Computed values

HfB2 (P6/mmm), Pt migration by the vacancy mechanism, on Hf's site, paired with a vacancy of Hf by RPBE on r2SCAN geometries (remark: not checked against measurements; may not be converged with the cell's size) => vacancy–solute binding energy, positive for attraction 0.47 eV
hydroxylated wurtzite ZnO(101̄0), with 3.0 terminal OH, 3.0 bridging OH and 3.0 H₂O per nm² of surface, N atom (in C6H18HfN3; bonded to 2 C and Hf; one of 3 alike) of the adsorbed product of the step O-H* + Hf(NMe2)4 → O-Hf(NMe2)3* + HNMe2, θ = 0.75 nm⁻² by HSE06 ΔSCF on r2SCAN+rVV10 geometries (remark: not checked against measurements; the product may have lower forms) => N 1s binding energy shift relative to N bonded to 2 C and one Hf in gas-phase TDMAH -0.98 eV
O vacancy near the a-Al₂O₃/ZnO(112̄0) interface, distance from interface 1 into ZnO = 2.3 Å, 4 bonds to Zn by HISS (remark: one site in one model; the same calculation in HSE06 missed its lab check) => effective U for charge state +1 -0.49 eV
F_O in amorphous Ga-Zn oxide (Ga:Zn = 2:1), EF = E_CBM, μ referenced to ½F₂ and ½O₂ by HSE06 (relaxed in HSE06) (remark: a learned potential made the glass; not checked against measurements) => std. dev. of formation energy over sites, q = +1 0.42 eV, std. dev. of formation energy over sites, q = -1 0.51 eV